Crystal; Symmetry; System; Theory; Calculated band-gap energy [eV]
monoclinic In₃Pt₂Y₂; C2/m, #12; (001) surface plane, 20.3 Å thick film; v2-sregTM; 0.00
orthorhombic HgCd₂Te₃; Cmc2₁, #36; -; HSEsol; 1.02
tetragonal PbSn; I4̄m2, #119; -; hybrid DFT (HSE06); 0.00
In2B2PAs3; P-4m2; -; HSEsol; 0.54
orthorhombic GaFe₂Mn; Immm, #71; (100) surface plane, 8.8 Å thick film; hybrid DFT (HSE06); 0.00
hexagonal Ag₂Ti; P6/mmm, #191; (101̄1) surface plane, 11.1 Å thick film; rev-vdW-DF2; 0.00
orthorhombic Rb₂GeClBr₃; Immm, #71; (100) surface plane, 10.3 Å thick film; hybrid DFT (HSE06); 2.21
RhPtPd4; -; (001) film, about 13 Å thick (on the ordered crystal's own axes); DFT (r2SCAN); 0.00